Computed values

Compound  Symmetry  Case  Method  Remark  E<sub>surf</sub> [J/m²]
Sr<sub>2</sub>Ca<sub>3</sub>Cr<sub>2</sub>O<sub>7</sub>  Immm  (103)-oriented surface  DFT-r2SCAN  -  1.24
Fe<sub>4</sub>Co<sub>5</sub>  I4/mmm  (211)-oriented surface  DFT-r2SCAN  -  2.81
RhSn<sub>4</sub>  P3<sub>1</sub>21  (10-11)-oriented surface  DFT-r2SCAN  -  0.64
Na<sub>11</sub>AgBiNb<sub>3</sub>O<sub>16</sub>  Cm  (021)-oriented surface  DFT-r2SCAN  may be polar  0.51
TiWN<sub>3</sub>  Cmcm  (001)-oriented surface  DFT-r2SCAN  -  1.02
Mg8Cd15Zn8PdO32  C2/m  (001) surface  DFT-r2SCAN  -  0.75
Mg<sub>2</sub>HgAs<sub>2</sub>  Ibca  (211)-oriented surface  DFT-r2SCAN  may be polar  0.58
breithauptite (NiSb)  -  (11-23)-oriented surface, nonmagnetic calculation  DFT-PBEsol  -  1.11
ordered In<sub>0.25</sub>Al<sub>0.75</sub>P  Pmn2<sub>1</sub>  (210)-oriented surface  DFT-r2SCAN  -  0.84
ZnBeSe<sub>2</sub>  Pmn2<sub>1</sub>  (110)-oriented surface  DFT-r2SCAN  -  0.39
ZnGa2SiAs4  P-42m  (101) surface  r2SCAN+rVV10  -  1.03
Sr<sub>2</sub>BN<sub>2</sub>F  Pnma  (210)-oriented surface  DFT-r2SCAN  -  0.76